First-principles data

[r²SCAN on PBEsol geometries] amorphous Mo₄₅N₃₀O₂₅ (a-Mo₄₅N₃₀O₂₅), quenched from the melt (remark: a learned potential made the glass): density of states at the Fermi level = 0.38 states/(eV atom)
[LDA on PBEsol geometries] scandium trialuminide (No. 221), randomly distributed F interstitials, c = 12.0/100 per lattice site (remark: the interstitials may not be on their most stable site; not fully relaxed): density of states at the Fermi level = 0.37 states/(eV atom)
[DFT (PBEsol)] rhodium (No. 225), randomly distributed Mo_Rh substitutional defects, c = 12.0/100 per lattice site: density of states at the Fermi level = 1.1 states/(eV atom)
[r²SCAN on PBEsol geometries] amorphous Ti₃₆Al₂₄N₄₀ (a-Ti₃₆Al₂₄N₄₀), quenched from the melt (remark: a learned potential made the glass): density of states at the Fermi level = 0.39 states/(eV atom)
[r²SCAN on PBEsol geometries] amorphous Ir36Ta54N10, melt-quenched (remark: not fully relaxed; a learned potential made the glass): density of states at the Fermi level = 0.57 states/(eV atom)
[r²SCAN on PBEsol geometries] amorphous Ta48N12O40, melt-quenched (remark: not fully relaxed; a learned potential made the glass): density of states at the Fermi level = 0.26 states/(eV atom)
[r²SCAN on PBEsol geometries] iridium (No. 225), randomly distributed S_Ir substitutional defects, c = 2.9/100 per lattice site (remark: not fully relaxed): density of states at the Fermi level = 0.85 states/(eV atom)
[LDA on PBEsol geometries] CoAl (Pm-3m), antisite disorder, long-range order parameter 0.51, where 1 is ordered and 0 random, begun with parallel moments (remark: a cell changed shape, which a film might not allow): density of states at the Fermi level = 0.86 states/(eV atom), ΔE per atom with respect to the ideal crystal = 0.335 eV per atom
[DFT (PBEsol)] ruthenium aluminide (No. 221), randomly distributed Ru_Al substitutional defects, defect concentration 24% on the Al sublattice, 11.8 per 100 sites overall, FM starting configuration: density of states at the Fermi level = 0.66 states/(eV atom)
[r²SCAN on PBEsol geometries] amorphous Mo36Si24O40, melt-quenched (remark: its elements have begun to separate, so it may depend on the cell's size; a learned potential made the glass): density of states at the Fermi level = 0.31 states/(eV atom)
[LDA on PBEsol geometries] ruthenium (No. 194), randomly distributed Rh_Ru substitutional defects, c = 6.2/100 per lattice site: density of states at the Fermi level = 0.91 states/(eV atom)
[RPBE on rescaled r²SCAN geometries] silver (No. 225), free-standing (111) slab, 0.71 nm thick,, 3 layers of atoms, upper face decorated with ordered oxygen adatoms at an areal density of 6.9 nm⁻²: N(EF) per atom of the conductor = 0.555 states/(eV atom)
[LDA on PBEsol geometries] amorphous Ru₄₅Ta₃₀N₂₅ (a-Ru₄₅Ta₃₀N₂₅), quenched from the melt (remark: a learned potential made the glass): density of states at the Fermi level = 0.63 states/(eV atom)
[RPBE on rescaled r²SCAN geometries] rhenium (No. 194), free-standing (101̄1) slab, 2.95 nm thick,, 28 atomic planes, both surfaces ending in Re 0.35 Å above the adjacent plane as cut: density of states at the Fermi level = 0.849 states/(eV atom)
[r²SCAN on PBEsol geometries] tantalum (No. 229), randomly distributed Ir_Ta substitutional defects, c = 12.0/100 per lattice site: density of states at the Fermi level = 0.80 states/(eV atom)
[PBEsol + non-self-consistent spin-orbit coupling on rescaled r²SCAN geometries] Pt₂Al₃ intermetallic (No. 164), isolated [101̄0] nanowire with a diameter of 1.03 nm, made, modeled as a periodic Al₂₂Pt₁₆ cell of 38 atoms: density of states at the Fermi level = 0.401 states/(eV atom)
[PBEsol on rescaled r²SCAN geometries] triniobium aluminide (No. 223), free-standing (110) slab, 0.64 nm thick,, slab of 7 atomic layers cleaved to leave Nb 0.92 Å above the underlying Al plane on each face: density of states at the Fermi level = 0.893 states/(eV atom)
[PBEsol + non-self-consistent spin-orbit coupling on rescaled r²SCAN geometries] niobium disilicide (No. 180), free-standing (0001) slab, 1.1 nm thick,, 5-layer slab: density of states at the Fermi level = 0.902 states/(eV atom)
[RPBE on rescaled r²SCAN geometries] titanium disilicide (No. 70), free-standing (111) slab, 0.87 nm thick,, cell setting a shortest and c longest, 14 layers thick, Si termination top and bottom with the cut 0.28 Å above the next Si layer, ordered adsorbed N at 4.4 nm⁻² on the top side only: N(EF) per atom of the conductor = 0.526 states/(eV atom)
[r²SCAN on PBEsol geometries] amorphous Ta₇₂Al₁₈C₁₀ (a-Ta₇₂Al₁₈C₁₀), quenched from the melt (remark: a learned potential made the glass): density of states at the Fermi level = 0.62 states/(eV atom)
[r²SCAN on PBEsol geometries] NiAl (Pm-3m), randomly placed Ag atoms on Al sites, 2.8 per 100 lattice sites, or 6% of the Al sites: density of states at the Fermi level = 0.42 states/(eV atom)
[DFT (r2SCAN)] Ni₂Al₃ intermetallic (No. 164), free-standing (101̄0) slab, 0.76 nm thick,, 7 atomic planes thick, aluminum outermost on each side: density of states at the Fermi level = 0.245 states/(eV atom)
[r²SCAN on PBEsol geometries] copper dialuminide (No. 140), randomly distributed Ag_Al substitutional defects, c = 6.2/100 per lattice site, or 9% relative to Al sites only: density of states at the Fermi level = 0.33 states/(eV atom)
[PBEsol on rescaled r²SCAN geometries] titanium nitride (No. 225), free-standing (100) slab, 1.06 nm thick,, 5 layers of atoms, upper face decorated with ordered chlorine adatoms at an areal density of 5.6 nm⁻²: N(EF) per atom of the conductor = 0.460 states/(eV atom)
[PBEsol + non-self-consistent spin-orbit coupling on rescaled r²SCAN geometries] tantalum disilicide (No. 180), isolated [0001] nanowire with a diameter of 1 nm, made, modeled as a periodic Ta₁₂Si₂₄ cell of 36 atoms (remark: partly reconstructed from the ideal cut): density of states at the Fermi level = 0.299 states/(eV atom)
[PBEsol + non-self-consistent spin-orbit coupling on rescaled r²SCAN geometries] palladium monosilicide (No. 62), isolated [010] nanowire with a diameter of 0.47 nm, made, modeled as a periodic Pd₂Si₂ cell of 4 atoms: smeared DOS at EF (Fermi level inside the gap) = 0.0801 states/(eV atom)
[PBEsol + non-self-consistent spin-orbit coupling on rescaled r²SCAN geometries] Os (P63/mmc), free-standing 1.08 nm thick (0001) film, 5 atomic layers, with 7.7 H atoms/nm² adsorbed in an ordered layer on the top face: N(EF) per atom of the conductor = 1.11 states/(eV atom)
[PBEsol + non-self-consistent spin-orbit coupling on rescaled r²SCAN geometries] ditantalum nitride (No. 164), free-standing (0001) slab, 0.49 nm thick,, slab of 3 atomic layers cleaved to leave Ta 1.26 Å above the underlying N plane on each face: density of states at the Fermi level = 0.467 states/(eV atom)
[PBEsol + non-self-consistent spin-orbit coupling on rescaled r²SCAN geometries] hafnium disilicide (No. 63), free-standing (010) slab, 1.7 nm thick,, slab of 11 atomic layers cleaved to leave Si 2.10 Å above the underlying Hf plane on each face: density of states at the Fermi level = 0.384 states/(eV atom)
[DFT (r2SCAN)] Ti (P63/mmc), free-standing 0.42 nm diameter [10-10] nanowire, 4 atoms per repeat (remark: magnetic here, unlike the bulk, perhaps spuriously; a lower magnetic state may have been missed): density of states at the Fermi level = 1.14 states/(eV atom)